Computed values

r2SCAN+rVV10 gives the band of the O-H stretch of hydrogen-bonded OH bonded to Si (one mode per cell) at the reacting site after the step O-H* + O-SiCl3* → (O)2SiCl2* + HCl (earlier: SiCl4 binds at O-H and loses Cl as HCl) on a-SiO2 with 4.1 surface OH sites per nm² (1.5 nm² cell) (remark: not checked against measurements; one small patch, and a learned potential made the glass; the product may have lower forms) an infrared intensity per cell for polarization perpendicular to the surface of 4.5 km/mol.